Computed values

## SrIn2Bi (Pmmn), (100) surface, 9.7 Å film
vdW-DF2 results
vacuum work function: 3.85 eV

## Ni₅GeS₂ (#139), 2D sheet, 1 monolayer
DFT-LDA results
vacuum work function: 5.34 eV

## ordered W₀.₅Mo₀.₅Ge (11-20) surface (#187), thickness t = 7.9 Å
optB88-vdW results
vacuum work function: 4.39 eV

## In₅Ge, (010)-cut slab, thickness of about 8 Å, with substitution of the outermost In by Al
GGA-PBEsol results
vacuum work function: 4.19 eV

## NbW₂Ge₂Si₄ (110) surface (#107), thickness t = 4.6 Å
GGA-PBEsol results
vacuum work function: 4.55 eV

## V₂MnPd₈, (100)-cut slab, film thickness ~13 Å, plane indexed on the ordered lattice, Au replacing the outermost Pd atoms
HSE results
remark: doubtful
vacuum work function: 4.06 eV

## MoPt2Si2Ge (Pmc21), (110) surface, 9.8 Å film
HSE results
vacuum work function: 4.79 eV

## Ti₂AgAl₃ (11-20) surface (#156), thickness t = 5.8 Å
GGA-PBEsol results
vacuum work function: 3.93 eV

## Zr₂Ni₄GaSb (10-10) surface (#164), thickness t = 3.6 Å
HSE03+SOC results
vacuum work function: 3.55 eV

## Nb2S (C2/m), (100) surface, 6.8 Å film
r2SCAN+SOC results
vacuum work function: 3.88 eV

## YCu₃P₂ (11-20) surface (#164), thickness t = 5.9 Å
r2SCAN+rVV10 results
vacuum work function: 4.28 eV

## α-VIr (Cmmm), (100) surface, 8.6 Å film
GGA-PBEsol results
vacuum work function: 4.68 eV

## IrRhCoNi (11-20) surface (#160), thickness t = 7.9 Å
r²SCAN results
remark: doubtful
vacuum work function: 4.52 eV

## VS (010) surface (#62), thickness t = 9.5 Å
HISS results
remark: doubtful: this k-mesh is coarse for a metal
vacuum work function: 4.24 eV

## SrPtIn (P213), (001) surface, 14.0 Å film
r²SCAN results
vacuum work function: 3.57 eV

## NbMo₂Se₆ (#8), 2D sheet, number of layers: 2
rVV10 results
vacuum work function: 5.57 eV